r2SCAN predicts that V5RhIr4 (P4/mmm) has a saturation magnetisation μ_0M_s of 0.23 T and a spin polarization at E<sub>F</sub> of 0.0 %.
r2SCAN with spin–orbit coupling gives CoRh3 (Pm-3m) a spin-only saturation magnetization μ₀M_s of 0.87 T.
r2SCAN+rVV10 gives RbBe<sub>2</sub>InCl<sub>6</sub> (No. 15) a Cl 3p-band center vs. VBM (occupied states) of -2.62 eV.
r2SCAN gives CrCoIr<sub>6</sub> (No. 123) a saturation magnetisation μ_0M_s of 0.17 T and a spin polarization at E<sub>F</sub> of -27 %.
r2SCAN predicts that YRh<sub>2</sub>Si (No. 194) has a C<sub>11</sub> of 281 GPa, a C<sub>12</sub> of 93.1 GPa, a C<sub>13</sub> of 115 GPa, a C<sub>33</sub> of 311 GPa and a C<sub>44</sub> of 59.6 GPa.
r2SCAN gives LaPt<sub>2</sub>CuGa<sub>2</sub> (No. 65) an average Bader volume per La atom of 21.1 Å³, an average Bader volume per Pt atom of 22.4 Å³, an average Bader volume per Cu atom of 13.7 Å³ and an average Bader volume per Ga atom of 13.4 Å³.
r2SCAN predicts that CsRbTiF<sub>6</sub> (No. 149) has a zz component of the Cs electric-field-gradient tensor in its principal axis system of 1.04 ×10²¹ V/m², a Cs quadrupolar asymmetry parameter η<sub>Q</sub> of 0.00, an absolute value of the nuclear quadrupole coupling constant of cesium of 0.086 MHz, a highest zero-field quadrupole resonance frequency of the Cs nuclei of 0.018 MHz, a zz component of the Rb electric-field-gradient tensor in its principal axis system of 6.71 ×10²¹ V/m² and a Rb quadrupolar asymmetry parameter η<sub>Q</sub> of 0.00.
r2SCAN predicts that Sc2NiRu (P4/mmm) has a C<sub>11</sub> of 221 GPa, a C<sub>12</sub> of 99.6 GPa, a C<sub>13</sub> of 86.4 GPa, a C<sub>33</sub> of 240 GPa, a C<sub>44</sub> of 57.6 GPa and a C<sub>66</sub> of 76.0 GPa.
r2SCAN+rVV10 gives NaBiH2F8 (P-1) a V/N of 12.6 Å^3/atom.
HSE06 gives Li<sub>5</sub>CuF<sub>8</sub> (No. 166) a theoretical smallest direct gap of 3.70 eV.
r2SCAN predicts that Y<sub>3</sub>CoZn (No. 2) has a per-atom electron population of the occupied Y(4d) states of 2.2, an occupied Y 4d band centre relative to E<sub>F</sub> of -1.48 eV, a per-atom electron population of the occupied Co(3d) states of 7.9, an occupied Co 3d band centre relative to E<sub>F</sub> of -2.12 eV, a per-atom electron population of the occupied Zn(3d) states of 9.9 and an occupied Zn 3d band centre relative to E<sub>F</sub> of -7.09 eV.
r2SCAN+rVV10 predicts that RbTaSiS<sub>5</sub> (No. 2) has an electron DOS effective mass of 1.4 m_0, a N<sub>C</sub> (300 K) of 4e+19 cm⁻³, an energy separation between the two lowest conduction bands of 0.85 eV, a valence-band hole effective mass of 1.4 m_0, a hole DOS effective mass of 2.8 m_0 and an effective density of states in the valence band at room temperature of 1.2e+20 cm⁻³.